Computed values

the gas-phase protolysis Ru(EtCp)(dmpd) + HCOOH → Ru(HCOO)(dmpd) + EtCpH (EtCpH: 1-ethylcyclopentadiene, dmpd: 2,4-dimethylpentadienyl) was studied in ωB97X-D3(BJ), where its Ru-O bond length in the first product (bond formed by the reaction) equals 2.13 Å, its Mayer's bond order for the new ruthenium-oxygen bond in the first-listed product equals 0.79, its charge on Ru in the first product from Hirshfeld population analysis equals 0.43 e, its r_H–C (new bond in product 2) equals 1.11 Å and its H–C Mayer bond order in the second product (new bond) equals 0.92.